Computed values

* zinc-blende SiGe (F-43m), Sb on Si's site next to interstitial O, an ordered alloy, charge -1, atom: Sb with 4 Ge at 2.59 to 2.63 Å and 1 O at 2.63 Å, part of the defect: PBEsol ΔSCF on r²SCAN geometries (remark: such values missed their lab check, which had only other elements; one k-point can split like atoms by about 0.3 eV) core-level Sb 3d binding-energy shift (relative to Sb on Si's site at charge +1) -0.65 eV
* zinc-blende GaSb (F-43m), Ga on Sb's site next to a vacancy of Sb, charge -1, atom: Sb with 4 Ga at 2.65 to 2.68 Å, 4.3 Å from the defect: HSE06 ΔSCF on r²SCAN geometries (remark: such values missed their lab check, which had only other elements; one k-point can split like atoms by about 0.3 eV) core-level Sb 3d binding-energy shift (relative to the perfect crystal) -0.31 eV